Calculated properties

monoclinic MnMgK₂F₆ (space group C2/m, No. 12) / PBE (remark: doubtful) / CBM effective mass 4.00 m_0
h-BN (space group P63/mmc) / rev-vdW-DF2 / CBM effective mass 0.52 m_0
rhombohedral YTlS₂ (space group R3̄m, No. 166) / RPBE / CBM effective mass 1.07 m_0
rhombohedral MgGeO₃ (space group R32, No. 155), +1.6% equibiaxial strain in (112̄0) / r²SCAN / CBM effective mass 0.32 m_0